Calculations on rhombohedral KNa<sub>2</sub>SbI<sub>6</sub> [R3, no. 146] with r2SCAN+rVV10 yield a VBM-referenced center of mass of the occupied I 5p partial DOS of -1.23 eV. With r2SCAN+rVV10, we obtain for monoclinic Rb<sub>3</sub>K<sub>2</sub>NpS<sub>6</sub> [C2/m, no. 12] a VBM-referenced center of mass of the occupied Np 5f partial DOS of -1.12 eV, an occupation n_3p per S atom of 4.7 and a VBM-referenced center of mass of the occupied S 3p partial DOS of -1.30 eV.